At the rev-vdW-DF2 level, Bi$_4$Cl$_4$SSe$_3$ in Pm, monoclinic shows an electron effective mass of 0.35 m0. According to MS2, N$_8$Si$_5$Sn in Pm, monoclinic has an electron effective mass of 0.52 m0.